Computed values

With HSE06 with spin–orbit coupling, we obtain for n-type carriers in potassium arsenide (P63/mmc, #194) a Seebeck coefficient at 600 K (doping 1e+18 per cm³) of -351 μV/K, a Seebeck coefficient at 600 K (doping 1e+19 per cm³) of -171 μV/K and a Seebeck coefficient at 600 K (doping 1e+20 per cm³) of -57 μV/K.
With r2SCAN+U, we obtain for Ac2NiO4 (actinium nickel oxide) (I4/mmm, #139) (at a temperature of 300 K) a frequency below which heat is carried (50%) of 44 cm-1 and a frequency below which heat is carried (90%) of 312 cm-1.
With r²SCAN, we obtain for hexagonal Pd2Ge (P-62m) a mean on site force constant (Pd) of 116 N/m and a mean on site force constant (Ge) of 139 N/m.
With r2SCAN+rVV10, we obtain for TlAlS2 (thallium aluminum sulfide) (C2/c, #15) an isochoric specific heat at 298 K of 0.300 J/(g K).
Calculations on electrons in Y3SbO3 (C2/m) with r2SCAN with spin–orbit coupling (remark: The undoped crystal's own electrons and holes change the coefficient by 10 μV/K or more up to 10¹⁹ per cm³ at 600 K and up to 10²⁰ at 900 K, and the second set's often at heavier doping and lower temperature too. Those values, of which some even have their sign reversed, hang on the gap, and on giving electrons and holes the same relaxation time. r2SCAN usually makes a gap too narrow. HSE06 gives these bands a gap of 0.95 eV) yield a Seebeck coefficient at 300 K (doping 1e+18 per cm³) of -707 μV/K, a Seebeck coefficient at 300 K (doping 1e+19 per cm³) of -508 μV/K, a Seebeck coefficient at 300 K (doping 1e+20 per cm³) of -310 μV/K and a Seebeck coefficient at 300 K (doping 1e+21 per cm³) of -114 μV/K.
With r2SCAN+U, we obtain for iron oxyfluoride (P42/m, #84) (at a temperature of 600 K) a lattice thermal conductivity of 4.0 W/(m K), an isotopically pure lattice thermal conductivity of 4.0 W/(m K), a lattice thermal conductivity in 100 nm grains of 3.5 W/(m K), a lattice thermal diffusivity of 1.1 mm²/s, an isochoric heat capacity of 3.56 MJ/(m³ K) and a heat capacity weighted anharmonic linewidth percent of frequency of 4.8.
Calculations on Ba2GeSi3O10 (P21, #4) (at a temperature of 300 K) with r²SCAN yield a frequency below which heat is carried in 100 nm grains (50%) of 61 cm-1 and a frequency below which heat is carried in 100 nm grains (90%) of 403 cm-1.
Calculations on hole carriers in hexagonal dysprosium hydroxide with r2SCAN with spin–orbit coupling yield a highest power factor over relaxation time (300 K) of 5.0 ×10¹⁰ W/(m K² s), a highest power factor over relaxation time (600 K) of 17 ×10¹⁰ W/(m K² s) and a highest power factor over relaxation time (900 K) of 27 ×10¹⁰ W/(m K² s).
With r2SCAN with spin–orbit coupling, we obtain for hole carriers in mercury(II) tellurite (P-1, #2) a Seebeck coefficient at 600 K (doping 1e+18 per cm³) of 699 μV/K, a Seebeck coefficient at 600 K (doping 1e+19 per cm³) of 500 μV/K, a Seebeck coefficient at 600 K (doping 1e+20 per cm³) of 304 μV/K and a Seebeck coefficient at 600 K (doping 1e+21 per cm³) of 128 μV/K.
Calculations on Zn2VO4 (zinc vanadium oxide) (Imma, #74) with r2SCAN+U yield a vibrational free energy (50 K) of 64 meV/atom, a vibrational free energy (100 K) of 62 meV/atom, a vibrational free energy (200 K) of 54 meV/atom, a vibrational free energy (298 K) of 37 meV/atom, a vibrational free energy (600 K) of -50 meV/atom and a vibrational free energy (1000 K) of -220 meV/atom.
With r²SCAN, we obtain for CaAsP (Pm) (remark: without LO-TO splitting) a highest zone-center phonon of 357 cm⁻¹.
With r2SCAN+U and HSE06, we obtain for Zn3FeInO6 (zinc iron indium oxide) (R3m, #160) an elastic constant (C11) of 243 GPa, an elastic constant (C12) of 146 GPa, an elastic constant (C13) of 112 GPa, an elastic constant (C33) of 255 GPa, an elastic constant (C44) of 47.7 GPa and an elastic constant (C14) of -4.7 GPa.
With r2SCAN+rVV10, we obtain for Ag2CdSnS4 (silver cadmium tin sulfide) (I-42m, #121) (at a temperature of 300 K) a lattice thermal conductivity within one 100 nm grain (a) of 0.59 W/(m K), a lattice thermal conductivity within one 100 nm grain (b) of 0.59 W/(m K) and a lattice thermal conductivity within one 100 nm grain (c) of 0.36 W/(m K).
With HSE06 with spin–orbit coupling, we obtain for VN (I41md) a undoped Seebeck coefficient with scattering by density of states (300 K) of 566 μV/K, a undoped Seebeck coefficient with scattering by density of states (600 K) of 298 μV/K and a undoped Seebeck coefficient with scattering by density of states (900 K) of 213 μV/K.
Calculations on SrSi6N8 (Imm2, #44) with r²SCAN (remark: signs depend on the cell's orientation) yield a second-harmonic coefficient (d33) of -4.23 pm/V, a second-harmonic coefficient (d32) of 1.08 pm/V and a second-harmonic coefficient (d31) of 0.50 pm/V.
With r2SCAN+U, we obtain for CaY3Mn4O12 (calcium yttrium manganese oxide) (Pm, #6) a mean phonon frequency (Ca) of 219 cm-1, a mean phonon frequency (Y) of 178 cm-1, a mean phonon frequency (Mn) of 300 cm-1 and a mean phonon frequency (O) of 388 cm-1.
Calculations on Sn(SO4)2·2H2O (P21/c) with r2SCAN+rVV10 yield a highest phonon frequency of 3105 cm-1, a highest longitudinal phonon frequency at gamma of 3104 cm-1, a mean phonon frequency of 768 cm-1, a Debye temperature of the mean phonon frequency of 1474 K, a widest phonon gap of 1276 cm-1 and a zero point energy of 142.9 meV/atom.
With r²SCAN, we obtain for skutterudite Pt4LaGe12 a phonon-limited resistivity at 300 K of 96.0 μΩ cm.
With r²SCAN, we obtain for AgCdGaTe3 (silver cadmium gallium telluride) (Cm, #8) a rms displacement along one axis (Ga, 0 K) of 4.8 pm, a rms displacement along one axis (Ga, 300 K) of 13.2 pm, a rms displacement along one axis (Ag, 0 K) of 5.4 pm, a rms displacement along one axis (Ag, 300 K) of 18.3 pm, a rms displacement along one axis (Cd, 0 K) of 5.0 pm and a rms displacement along one axis (Cd, 300 K) of 16.3 pm.
Calculations on electrons in Rb2B12H12 (Fm-3) with r2SCAN with spin–orbit coupling yield a highest power factor over relaxation time (300 K) of 3.1 ×10¹⁰ W/(m K² s), a highest power factor over relaxation time (600 K) of 8.4 ×10¹⁰ W/(m K² s) and a highest power factor over relaxation time (900 K) of 15 ×10¹⁰ W/(m K² s).
With r2SCAN and r2SCAN+rVV10, we obtain for InCdPS (R3m, #160) a static dielectric constant of 10.7.
Calculations on δ′-strontium metasilicate (P21/c, #14) (at a temperature of 300 K) with r²SCAN yield a cubic forces at classical thermal displacements percent of harmonic of 14, a four phonon percent of heat carrying phonons scattering of 12 and a tunnelling percent of conductivity of 18.
With r²SCAN, we obtain for smithsonite (zinc carbonate) (R-3c, #167) a mean phonon frequency (Zn) of 166 cm-1, a mean phonon frequency (C) of 1019 cm-1 and a mean phonon frequency (O) of 540 cm-1.
Calculations on Lu3(SeO3)4F (P63) with r²SCAN yield a highest phonon frequency of 893 cm-1, a highest longitudinal phonon frequency at gamma of 891 cm-1, a mean phonon frequency of 349 cm-1, a Debye temperature of the mean phonon frequency of 669 K, a widest phonon gap of 141 cm-1 and a zero point energy of 64.9 meV/atom.